Simulation summary

monoclinic Ga2O3, point defect V_Ga, lattice site 4i, frac. coords [0.09, 0, 0.29]
functional: HSE06 hybrid DFT
remark: further charges may be stable
(+3/+2) defect level above the top of the valence band: 1.01 eV
(+3/+2) defect level below the bottom of the conduction band: 3.20 eV
(+2/+1) defect level above the top of the valence band: 1.37 eV
(+2/+1) defect level below the bottom of the conduction band: 2.83 eV
(+1/0) defect level above the top of the valence band: 1.70 eV
(+1/0) defect level below the bottom of the conduction band: 2.51 eV